Crystal, Symmetry, Theory, Result
HfZrO4, P21, r²SCAN+rVV10, theoretical density 8.27 g/cm3; decomposition energy (negative if stable) 13 meV atom⁻¹; cohesion energy 7.83 eV atom⁻¹
TiCrAs, P-62m, r²SCAN, theoretical density 6.48 g/cm3; decomposition energy (negative if stable) 82 meV atom⁻¹; cohesion energy 4.31 eV atom⁻¹; total DOS at the Fermi energy 0.68 per eV per atom